Calculated properties

DFT (PBE) gives Ge2COS (Cc, No. 9) (under biaxial strain of +1.5% in the (001) plane) a cell length a of 9.910 Å, a unit cell dimension b of 6.596 Å, a lattice constant c of 5.727 Å, a ρ of 3.647 g/cm^3, an average nearest-neighbor distance ⟨dNN⟩ of 1.923 Å and a minimum distance from C to its nearest neighbors of 1.877 Å.

DFT (PBE) predicts that MgZnO2 (P-4m2) (+0.75% biaxial strain in the (001) plane) has a cell length a of 3.309 Å, a lattice constant c of 4.497 Å, a ρ of 4.104 g/cm^3, an average nearest-neighbor distance ⟨dNN⟩ of 1.994 Å, a minimum distance from Mg to its nearest neighbors of 1.988 Å and a longest Mg–X distance (X = first-shell neighbor) of 1.988 Å.

DFT (PBE) predicts that NiAs-type molybdenum mononitride (uniaxial strain ε = -2.4% along [0001]) has a cell length a of 2.877 Å, a lattice constant c of 5.537 Å, a ρ of 9.198 g/cm^3, an average nearest-neighbor distance ⟨dNN⟩ of 2.162 Å, a minimum distance from Mo to its nearest neighbors of 2.162 Å and a longest Mo–X distance (X = first-shell neighbor) of 2.162 Å. Measurements on unstrained MoN (hexagonal) find a density of 9.18 g/cm³ (theoretical (full) density).

DFT (PBEsol) gives HfTi3O8 (C222) (+0.75% uniaxial strain along [100]) a cell length a of 5.438 Å, a unit cell dimension b of 9.811 Å, a lattice constant c of 5.385 Å, a ρ of 5.203 g/cm^3, an average nearest-neighbor distance ⟨dNN⟩ of 1.940 Å and a minimum distance from Ti to its nearest neighbors of 1.914 Å.

DFT (PBE) gives yttrium indium gallium oxide (YIn2GaO6) (R3, No. 146) (uniaxial strain ε = -1% along [1-100]) a cell length a of 5.463 Å, a lattice constant c of 14.59 Å, a ρ of 6.349 g/cm^3, an average nearest-neighbor distance ⟨dNN⟩ of 2.079 Å, a minimum distance from Ga to its nearest neighbors of 1.974 Å and a longest Ga–X distance (X = first-shell neighbor) of 2.145 Å.

DFT (PBEsol) gives Fe3Co4Pt (Cmmm) (-2.4% uniaxial strain along [001]) a cell length a of 6.298 Å, a unit cell dimension b of 7.736 Å, a lattice constant c of 3.794 Å, a ρ of 10.75 g/cm^3, an average nearest-neighbor distance ⟨dNN⟩ of 2.428 Å and a minimum distance from Pt to its nearest neighbors of 2.494 Å.

DFT (r2SCAN) gives Cd3BeS3Se (R3m) a cell length a of 8.007 Å, a lattice constant c of 9.935 Å, a ρ of 4.708 g/cm^3, an average nearest-neighbor distance ⟨dNN⟩ of 2.313 Å, a minimum distance from Be to its nearest neighbors of 2.151 Å and a longest Be–X distance (X = first-shell neighbor) of 2.292 Å.

DFT (PBEsol) predicts that Ag5CdSn2 (Pmm2) has a cell length a of 4.743 Å, a unit cell dimension b of 6.081 Å, a lattice constant c of 5.207 Å, a ρ of 9.831 g/cm^3 and an average nearest-neighbor distance ⟨dNN⟩ of 2.925 Å.